{"formula": "NH2 adsorbed on α-cristobalite SiO2(101) with 4.9 OCH3 per nm²", "case": "coverage 0.61 per nm², intact", "xc": "ωB97M-V//r2SCAN+rVV10", "remark": "not checked against measurements; at best metastable, as a reacted form is lower in r2SCAN+rVV10", "E_slab+ads − E_slab − E_ads,free [eV]": -0.31}
{"formula": "charge-compensated Y-doped tetragonal HfO2 (P42/nmc) with Y on 6.25% of cation sites and vacancies on 1.56% of O sites", "case": "epitaxial constraint: polar phase (111), biaxial strain +2%, orientation of lowest energy for this phase, 1 SQS, Hf30Y2O63", "xc": "r2SCAN+rVV10", "remark": "this method missed its lab check; the tetragonal cell is distorted, and is tetragonal only on average", "relative energy with respect to the ferroelectric Pca2_1 film [meV per formula unit]": 13.1}
{"formula": "(10-10)-oriented β-phase Si3N4, starting from a bare surface, with 4.5 adsorbed Cl per square nanometer", "case": "simulation cell with a 1.32 nm² cross-section parallel to the surface", "xc": "HSE06//r2SCAN+rVV10", "remark": "a rebuilt layer, which a real surface needn't reach", "conduction band minimum of the slab's upper half relative to vacuum [eV]": -5.12}
{"formula": "non-crystalline In–Ga–Zn oxide with [In]:[Ga]:[Zn] = 3:1:1", "case": "In atom (neighbours O at 2.10, 2.19, 2.21 and 2.24 Å; H at 1.74 Å; nearest metal In at 3.33 Å; 1.74 Å from the defect) at an O vacancy holding two H (charge 0; as two H on metals; the missing O was bonded to 1 In and 2 Ga; nearest metals Ga at 2.0 Å, Ga at 2.2 Å, In at 2.7 Å, In at 3.4 Å and In at 3.6 Å)", "xc": "r2SCAN meta-GGA", "remark": "such values missed their lab check, which had only other elements; a learned potential made the glass", "C_Q(¹¹⁵In) [MHz]": -229, "electric field gradient asymmetry parameter": 0.84}
{"formula": "interstitial hydrogen near the interfaces of a ZrO2/SiO2 bilayer dielectric on Si(001)", "case": "2.4 Å into amorphous ZrO2 from interface 2, the first SiO2/ZrO2 interface, bonded to 1 O at charge +1 and to 2 Zr at charge -1", "xc": "TASK", "remark": "one site in one model; not converged with the cell's size; the same calculation in HSE06 missed its lab check", "Et − Ev (+1/-1), Si [eV]": 0.33}
{"formula": "Sr/Hf co-doped zinc-blende GaN (4.17% Sr and 4.17% Hf, as fractions of cation sites)", "case": "zero pressure, one Ga44Sr2Hf2N48 SQS", "xc": "r2SCAN+rVV10", "mean net Bader charge of Ga [e]": 1.64, "mean net Bader charge of Hf [e]": 2.32, "mean net Bader charge of Sr [e]": 1.41, "mean net Bader charge of N [e]": -1.66}
{"formula": "reaction of Si(OH)3(OSc(OH)2(H2O)) with HCl in water to yield Si(OH)4 and ScCl(OH)2(H2O)", "case": "1 mol dm⁻³ in pure water, undissociated forms, no explicit solvent", "xc": "PBE0-D3(BJ)/SMD//B3LYP-D4", "remark": "checked against only a few measurements", "ΔrG(25 °C) [kJ/mol]": -53.0}
{"formula": "bixbyite yttrium sesquioxide", "case": "Hf_Y–v_Y complex, charge -1, spin 1/2, on the Y site with 6 O at a mean 2.28 Å and the Y site with 6 O at a mean 2.28 Å, about C1 symmetry, nucleus: O with 4 Y at 2.27 to 2.37 Å, 2.76 Å from the atom with the most spin", "xc": "DD-PBE0 on HSE06 geometries", "remark": "this charge is never the stable one", "isotropic ¹⁷O hyperfine constant A_iso [MHz]": -6.17, "electron–nuclear dipolar coupling constant T for ¹⁷O (A∥ = A_iso + 2T) [MHz]": -7.07, "e²qQ/h for ¹⁷O [MHz]": -0.55, "integrated spin magnetization in the atom's Voronoi volume [electrons]": 0.038}
{"formula": "gas-phase reaction SiH3N(CH3)2 + H2O2 → SiH2(N(CH3)2)(OOH) + H2", "xc": "CCSD(T)//ωB97X-D3(BJ)", "remark": "the same calculation in ωB97M-V missed its lab check on activation energies", "enthalpy barrier at 298 K with respect to the free reactants on the singlet potential energy surface [kJ/mol]": 134.4}
{"formula": "isolated Mg adatom on Hf(0001)", "xc": "r2SCAN+rVV10", "remark": "this method missed its lab check on metal adatoms; the slab's magnetism may be an artefact", "adatom adsorption energy, E_ads = E(slab+atom) − E(slab) − E(atom) [eV]": -2.235}
{"formula": "C", "sg": "Fd-3m", "case": "Si on C's site next to interstitial H, net spin 1 μB at charge 0 and 0 μB at charge -1, in a metastable form at charge -1", "xc": "HSE06 hybrid DFT", "remark": "the pair isn't bound at some charges", "configuration coordinate displacement ΔQ for the 0/-1 transition [amu^½ Å]": 0.36, "ΔR_max between charge states 0 and -1 [Å]": 0.04}
{"formula": "amorphous indium zinc oxide with an atomic In:Zn ratio of 1:3", "case": "Zn atom (bonded to 4 O; 3.82 Å from the defect) at an O vacancy (charge 0; the missing O was bonded to 2 In and 2 Zn; nearest metals In at 1.5 Å, In at 2.0 Å, Zn at 2.5 Å, Zn at 2.9 Å and Zn at 3.0 Å)", "xc": "r2SCAN meta-GGA", "remark": "not checked against measurements; a learned potential made the glass; includes a lasting rearrangement of the glass; with the core hole its sign may differ", "initial-state chemical shift of the Zn 1s binding energy from its mean in the defect-free film [eV]": -0.05, "Zn 1s binding energy shift without final-state effects, relative to the same atom in the absence of the defect [eV]": 0.12}
{"formula": "alpha-beryllium monoxide", "case": "Be-vacancy-assisted migration of Be-site Ga, path: the lowest for long-range travel within one plane, charge -1", "xc": "GGA-PBEsol", "remark": "a rival form or path lies close; not checked against measurements", "migration volume ΔVm = ∂Em/∂P [Å³]": 2.4, "strain derivative of the migration barrier for biaxial strain in the (001) plane (tensile positive) [meV/%]": 25, "min. dE_m/dε over orientations (uniaxial stress ∥ [100], tensile ε > 0) [meV/%]": 3, "upper limit over orientations of the slope of hopping barrier versus tensile strain, uniaxial loading along [100] [meV/%]": 18}
{"formula": "amorphous In-Zn oxide (In:Zn = 1:2)", "case": "Zn atom (bonded to 4 O; 3.20 Å from the defect) at interstitial H (charge -1; as H on metal; nearest metals Zn at 1.7 Å, Zn at 1.8 Å, In at 2.9 Å, Zn at 3.0 Å and Zn at 3.2 Å)", "xc": "r2SCAN meta-GGA", "remark": "such values missed their lab check; a learned potential made the glass; usually not the lowest form at this charge", "C_Q(⁶⁷Zn) [MHz]": 44.4, "electric field gradient asymmetry parameter": 0.39}
{"formula": "the reactant complex of the gas-phase protolysis Rh(NH2)Cl2 + NH3 → Rh(NH2)2Cl + HCl", "case": "triplet", "xc": "ωB97M-V//ωB97X-D3(BJ)", "remark": "not checked against measurements", "enthalpy relative to the separated reactants at 298 K [kJ/mol]": -157.4}
{"formula": "elemental rhodium", "sg": "Fm-3m", "case": "(111) cleavage through a layer of substitutional Re on Rh sites, 4.0 Re atoms/nm² (1 per 4 primitive in-plane cells), charge-neutral supercell, cleavage plane between atomic layers 2.19 Å apart, Re in the crystal prior to cleavage", "xc": "r2SCAN meta-GGA", "remark": "r2SCAN probably overstates the clean faces' magnetism", "Bader charge on Re [e]": 0.61, "d_min(Re-Rh) [Å]": 2.665, "sheet-normal dilatation [Å]": 0.04}